1. thermal atomic layer deposition of iridium on Ir(111) using CpIr(CO)2 followed by NH3 and then H2, doses: 10 Pa for 2 s then 100 Pa for 10 s then 100 Pa for 10 s, with 5 s purges: a mean-field microkinetic model on r2SCAN+rVV10//rev-vdW-DF2 (worse than guessing on published processes) (remark: this model missed its lab check; the precursor already loosens a ligand as it lands; the model has no sink for the precursor's carbon, so any that stays limits growth; no growth of Ir; that may be false, as this functional puts deposition too far uphill) net Ir deposition per ALD cycle at 100 °C 0.00 atoms/nm², net Ir deposition per ALD cycle at 200 °C 0.018 atoms/nm²
2. thermal ALD recipe for IrSi (pulse order: Ir(CO)2Cp, Si3H8) on IrSi(011) with Si surface termination (b < a < c cell), doses: 10 Pa for 2 s then 100 Pa for 10 s, with 5 s purges: a mean-field microkinetic model on optB88-vdW//rev-vdW-DF2 (worse than guessing on published processes) (remark: this model missed its lab check; growth from the precursor alone may be false; the precursor already loosens a ligand as it lands; the model has no sink for the precursor's carbon, so any that stays limits growth; self-limited growth, off the film's composition, with solid C favoured) net Ir deposition per ALD cycle at 300 °C 3.4 atoms/nm², net Si deposition per ALD cycle at 300 °C 5.6 atoms/nm²